First-principles data

transition-state theory on PBEsol run on single Cu adatom on W(110) with Zn in a quarter of its top layer (remark: not checked against measurements; the added element's arrangement is assumed; the prefactor is assumed, and may be tenfold off) finished: k_hop per path along the easiest direction (T = 25 °C) = 22000 s⁻¹, k_hop per path along the easiest direction (T = 100 °C) = 1.4e+06 s⁻¹, k_hop per path along the easiest direction (T = 250 °C) = 1.7e+08 s⁻¹, k_hop per path along the easiest direction (T = 400 °C) = 2.5e+09 s⁻¹
binary-encounter-Bethe (BEB) theory on G0W0 levels//ωB97X-D3(BJ) run on gaseous GeCl4(NHMe2), name: tetrachloro(dimethylamine)germanium (remark: not checked against measurements) finished: total electron-impact ionization cross section at 12 eV = 0.482 Å², total electron-impact ionization cross section at 15 eV = 3.51 Å², total electron-impact ionization cross section at 20 eV = 9.51 Å², total electron-impact ionization cross section at 30 eV = 17.8 Å², total electron-impact ionization cross section at 50 eV = 24.4 Å², total electron-impact ionization cross section at 70 eV = 25.5 Å²
binary-encounter-Bethe (BEB) theory on Hartree-Fock orbitals with an ωB97M-V threshold run on gaseous Mg(SiMe3)2, name: bis(trimethylsilyl)magnesium (remark: not checked against measurements) finished: total electron-impact ionization cross section at 8 eV = 0.359 Å², total electron-impact ionization cross section at 10 eV = 1.34 Å², total electron-impact ionization cross section at 12 eV = 2.83 Å², total electron-impact ionization cross section at 15 eV = 5.78 Å², total electron-impact ionization cross section at 20 eV = 12.7 Å², total electron-impact ionization cross section at 30 eV = 21.5 Å²
r2SCAN+rVV10 run on 4-atom Mn cluster on TiN(111) terminated by a complete F layer at the positions of the next N layer, no chemical reaction with the support (remark: this method missed its lab check; rests on an intact structure that is metastable against reacting with the surface; the program warned about an electronic state; an idealized termination) finished: relative energy of the upright or heaped isomer with respect to the flat-lying isomer = -0.54 eV
HSE06 ΔSCF on r2SCAN+rVV10 geometries run on hydroxyl-covered (0001) face of alpha-Al2O3 bearing 15.3 bridged OH groups per square nanometre, surface O atom (bonded to H and 2 Al, and to Si of the adsorbate; level with the adsorbate-free surface's top heavy atom) beside the adsorbed product of the step O-H* + O-SiCl3* → (O)2SiCl2* + HCl (earlier: SiCl4 binds at O-H and loses Cl as HCl), coverage = 0.73/nm2 (remark: its lab check passed, but had no case like this; the product may have lower forms) finished: O 1s binding energy (referenced to the vacuum level of the adsorbate-free surface, calibrated to one measured line) = 536.55 eV, XPS chemical shift of O 1s from the substrate component = 2.40 eV
ωB97X-D3(BJ) run on an intermediate of the gas-phase oxidative addition RhCl3 + N2H4 → Rh(NH2)2Cl3, singlet, with both the old and the new bonds finished: q_Hirshfeld (first reactant fragment) = -0.59 e
rev-vdW-DF2 run on aminated monoclinic HfO2(001), with 3.8 bridging NH2 and 3.8 bridging OH per nm², band of the scissor of NH2 bonded to two Hf (3 modes per cell) at the reacting site before the step N-H* + HfCl4 → N-HfCl3* + HCl, 1.1 nm² cell (remark: such values missed their lab check in r2SCAN+rVV10) finished: harmonic vibrational frequency (intensity-weighted average) = 1519 cm-1
rev-vdW-DF2 run on solid Fe(C13H12O) (C13H12O has SMILES [O-]C(CC[c-]1cccc1)=C1C=CC=C1), molecular crystal, space group P21/c, 4 formula units per primitive cell finished: average iron–carbon bond length = 2.034 angstrom, shortest intermolecular carbon–hydrogen contact distance = 2.60 angstrom, shortest intermolecular oxygen–hydrogen contact distance = 2.43 angstrom, min. intermol. C-C dist. = 3.36 angstrom, shortest intermolecular iron–carbon contact distance = 4.26 angstrom
RPBE run on Ru diffusion along the bcc Mo Σ3[1-10](111) STGB (remark: the same calculation in r2SCAN missed its lab check) finished: Em of the Ru interstitial/interstitialcy along [1-10] = 1.31 eV, Em of the Ru interstitial/interstitialcy along [11-2] = 1.31 eV
DFT (r2SCAN) run on wurtzite GaN (P63mc), interstitial N next to interstitial N, charge 0, C1 symmetry, local vibrational mode: the highest of 7 found about its light atoms, shared by the defect's N and N finished: fraction of the mode's kinetic energy on the other of the two defect N atoms = 0.50, fractional contribution of one of the defect's two nitrogen atoms to the kinetic energy of the mode = 0.50, inclination to the c axis of the motion of the other atom of the defect's nitrogen pair = 36 °
PBEsol ΔSCF on r2SCAN+rVV10 geometries run on hydroxyl-terminated wurtzite ZnO(0001) with bridging OH at a surface density of 5.6 nm⁻², surface Zn atom (bonded to 3 O, and to S of the adsorbate; 1.2 Å below the adsorbate-free surface's top heavy atom) beside the adsorbed product of the step OH* + H2S → SH* + H2O, coverage = 0.92/nm2 (remark: its lab check passed, but had no case like this; the slab has an unscreened polarization field; the slab's own field lowers the top's lines by roughly 0.2 eV against the substrate's; the product may have lower forms) finished: XPS chemical shift of Zn 2p3/2 from the substrate component = -0.14 eV
all-electron r2SCAN ΔSCF on r2SCAN+rVV10 geometries run on gaseous 3-hexyne, C atom (bonded to 3 H and C; one of 2 alike), isolated-molecule calculation finished: C 1s core-level shift with respect to C bound to 4 H atoms in gaseous CH4 = -0.26 eV
LDA on r2SCAN+rVV10 geometries run on unsupported 6-cation-layer (100) slab cleaved from ferroelectric o-ZrO2 (Pca21), polarization along c, HF adsorbed on both sides, 2 per side per 26 Å² surface cell (remark: not checked against measurements; the bare film is only metastable) finished: adsorption energy per HF relative to the bare film (negative if favorable) = -2.228 eV
harmonic transition-state theory on RPBE//rev-vdW-DF2 run on dissociation of adsorbed SiHCl3 into SiCl3* and H* on Si-terminated CoSi2(111) bearing 1.8 PF3 per nm², 1.12 nm² surface supercell (remark: DFT didn't follow the whole path; may be too fast, as any rise to the separated fragments isn't counted) finished: log10 of the reactive sticking coefficient at 300 °C, neglecting site blocking by the layer = -12.9
rev-vdW-DF2//r2SCAN+rVV10 run on α-cristobalite SiO2(101) with 4.9 single silanols per nm², etch step (*O)SiF2(CH3) + H2O(g) → *OH + SiF2(CH3)(OH)(g) (H2O breaking the last Si-O back bond), 1.63 nm² cell (remark: not checked against measurements) finished: E_ads of the reactant (negative if bound) = -0.64 eV, reaction energy from separated reactants to separated products = 0.30 eV, relative energy of the adsorbed product state (separated reactants = 0) = -0.35 eV, energy required to desorb the volatile reaction product = 0.65 eV
one-shot HSE06 on r2SCAN+rVV10 orbitals and geometries run on a free-standing (-111) film of 6 cation layers cut from monoclinic (P21/c) Hf0.5Zr0.5O2, Hf and Zr in alternate planes, bare, doped with 1 Ca for Hf and 1 O vacancy per 44 Å² cell, dopants in the outermost cation layer (remark: not checked against measurements; the k-mesh can miss a band edge) finished: ionization potential (IP) at the face nearest the dopants = 6.74 eV, IE (face away from the dopants) = 7.58 eV, electron affinity of the surface near the dopants = 1.59 eV, electron affinity χ on the far side of the film = 2.44 eV, calculated energy band gap (counting any surface states) = 5.14 eV